Relaxed structures from a DFT study of perovskite BaZrO3 with 1 La for Ba and 1 Na for Ba in 8 formula units; lowest arrangement found, stress-free

They can include metastable forms, forms that only their symmetry keeps from distorting, and reference structures, such as a clean host or a free molecule. Many lattices were held, and may come from another functional. Learned potentials proposed many of the starting structures, and made any amorphous part.

A crystal, started in the perovskite structure (Ba6LaNaZr8O24), loosely relaxed in PBEsol with the lattice free:
{"group": "Amm2", "cell": {"a": 8.269, "b": 11.749, "c": 11.78}, "sites": [["Ba", "2a", 0, 0, 0.4992], ["Ba", "2a", 0, 0, 0.999], ["Ba", "4d", 0, 0.2463, 0.2459], ["Ba", "4e", 0.5, 0.2494, 0.7482], ["La", "2b", 0.5, 0, 0.9909], ["Na", "2b", 0.5, 0, 0.4977], ["O", "2a", 0, 0, 0.2724], ["O", "2a", 0, 0, 0.7692], ["O", "2b", 0.5, 0, 0.203], ["O", "2b", 0.5, 0, 0.7231], ["O", "4d", 0, 0.2473, 0.9739], ["O", "4e", 0.5, 0.2304, 0.0236], ["O", "8f", 0.2234, 0.1238, 0.1238], ["O", "8f", 0.227, 0.1297, 0.6272], ["O", "8f", 0.277, 0.127, 0.3728], ["O", "8f", 0.2867, 0.1171, 0.8802], ["Zr", "4c", 0.2525, 0, 0.7456], ["Zr", "4c", 0.2529, 0, 0.2489], ["Zr", "8f", 0.2526, 0.2498, 0.4986]]}

A crystal, started in the perovskite structure (Ba6LaNaZr8O24), relaxed in PBEsol with the lattice free:
{"group": "P-4m2", "cell": {"a": 8.273, "c": 8.339}, "sites": [["Ba", "1a", 0, 0, 0], ["Ba", "1b", 0.5, 0.5, 0], ["Ba", "2g", 0, 0.5, 0.4939], ["Ba", "2g", 0, 0.5, 0.9977], ["La", "1d", 0, 0, 0.5], ["Na", "1c", 0.5, 0.5, 0.5], ["O", "4h", 0.258, 0.258, 0], ["O", "4i", 0.2208, 0.2208, 0.5], ["O", "4j", 0, 0.2053, 0.7493], ["O", "4j", 0, 0.2844, 0.2386], ["O", "4k", 0.212, 0.5, 0.7438], ["O", "4k", 0.2817, 0.5, 0.2714], ["Zr", "8l", 0.2507, 0.2512, 0.2528]]}

A crystal, started in the perovskite structure (Ba6LaNaZr8O24), relaxed in r2SCAN+rVV10 with the lattice free:
{"group": "P-4m2", "cell": {"a": 8.308, "c": 8.356}, "sites": [["Ba", "1a", 0, 0, 0], ["Ba", "1b", 0.5, 0.5, 0], ["Ba", "2g", 0, 0.5, 0.4948], ["Ba", "2g", 0, 0.5, 0.9973], ["La", "1d", 0, 0, 0.5], ["Na", "1c", 0.5, 0.5, 0.5], ["O", "4h", 0.2583, 0.2583, 0], ["O", "4i", 0.2211, 0.2211, 0.5], ["O", "4j", 0, 0.2104, 0.7501], ["O", "4j", 0, 0.2801, 0.239], ["O", "4k", 0.216, 0.5, 0.7433], ["O", "4k", 0.2789, 0.5, 0.272], ["Zr", "8l", 0.2509, 0.2515, 0.2529]]}

A crystal, started in the perovskite structure (Ba6LaNaZr8O24), relaxed in LDA with the lattice free:
{"group": "P-4m2", "cell": {"a": 8.206, "c": 8.279}, "sites": [["Ba", "1a", 0, 0, 0], ["Ba", "1b", 0.5, 0.5, 0], ["Ba", "2g", 0, 0.5, 0.4936], ["Ba", "2g", 0, 0.5, 0.997], ["La", "1d", 0, 0, 0.5], ["Na", "1c", 0.5, 0.5, 0.5], ["O", "4h", 0.2584, 0.2584, 0], ["O", "4i", 0.2201, 0.2201, 0.5], ["O", "4j", 0, 0.2035, 0.7492], ["O", "4j", 0, 0.2866, 0.2381], ["O", "4k", 0.2097, 0.5, 0.7441], ["O", "4k", 0.2846, 0.5, 0.2736], ["Zr", "8l", 0.2509, 0.2513, 0.253]]}
